[r2SCAN with HSE06 band edges] WNi4/AlGaAs2 (110) Schottky junction (remark: this method failed its lab check): electron injection barrier = 0.94 eV, hole injection barrier = 0.80 eV
[r2SCAN+rVV10 with HSE06 band edges] Ir (001) deposited on ZrSiO4 (101) (zircon structure): electron injection barrier = 3.13 eV
[r2SCAN+rVV10 with HSE06 band edges] Fm-3m KI (100) with a Pnnm Zr2Se (110) overlayer (remark: this method failed a lab check: a barrier's change between two metals on one substrate): electron injection barrier = 0.57 eV, hole injection barrier = 4.14 eV
[r2SCAN+rVV10 with HSE06 band edges] Cmce BaB2Se6 (001) with a Cmcm YGe (010) overlayer (remark: this method failed a lab check: a barrier's change between two metals on one substrate): electron injection barrier = 0.66 eV, hole injection barrier = 1.93 eV
[r2SCAN with HSE06 band edges] Rh2P/InAs (100) Schottky junction (remark: this method failed its lab check): electron injection barrier = -0.39 eV, hole injection barrier = 0.64 eV
[r2SCAN with HSE06 band edges] Ru2Si/α-Ga2O3 (0001) Schottky junction (remark: this method failed its lab check): electron injection barrier = 0.93 eV, hole injection barrier = 3.70 eV
[r2SCAN+rVV10 with HSE06 band edges] P4/mbm Mo3B2(100) on I-42d MgSiAs2(101) (remark: this method failed a lab check: a barrier's change between two metals on one substrate): electron injection barrier = 0.85 eV, hole injection barrier = 0.91 eV
[r2SCAN+rVV10 with HSE06 band edges] C2/m In2Si2O7 (110) with a P63/mmc NiSb (0001) overlayer (remark: this method failed a lab check: a barrier's change between two metals on one substrate): electron injection barrier = 0.91 eV, hole injection barrier = 3.87 eV
[r2SCAN with HSE06 band edges] Ti3SiC2/CdS (0001) Schottky junction (remark: this method failed a lab check: a barrier's change between two contacts on one III–V crystal; this method failed a lab check: a barrier's change between two nitrides or other such compounds on Si or Ge): electron injection barrier = 0.10 eV, hole injection barrier = 2.06 eV
[r2SCAN+rVV10 with HSE06 band edges] Pt (111) deposited on C (111) (diamond structure): electron injection barrier = 3.84 eV
[r2SCAN with hybrid band edges] Hf0.6Sc0.4O1.31N0.33 in contact with GaN (remark: a learned potential made the glass; this method failed a lab check: barrier for electrons): conduction-band edge of Hf0.6Sc0.4O1.31N0.33 above that of GaN = 1.316 eV
[r2SCAN with HSE06 band edges] TiS/Si (111) Schottky junction (remark: this method failed its lab check): electron injection barrier = 0.17 eV, hole injection barrier = 0.94 eV